Formula  Space group  Case  Method  Remark  Result
α-Al2O3  No. 167  pair made of Ca replacing Al and C replacing O, spin-1/2 center with charge 0 and roughly C1 symmetry  HSE  this charge is never the stable one  total spin-up minus spin-down population of the Al atoms 0.10 electrons; total spin-up minus spin-down population of the C atoms 0.64 electrons; total spin-up minus spin-down population of the Ca atoms 0.01 electrons; total spin-up minus spin-down population of the O atoms 0.25 electrons
AlN  -  pair made of Sc replacing Al and Ge replacing Al, spin-1/2 center with charge 0 and roughly C1 symmetry  r2SCAN on HSE06 geometries  this charge is never the stable one  total spin-up minus spin-down population of the Al atoms 0.14 electrons; total spin-up minus spin-down population of the Ge atoms 0.24 electrons; total spin-up minus spin-down population of the N atoms 0.43 electrons; total spin-up minus spin-down population of the Sc atoms 0.20 electrons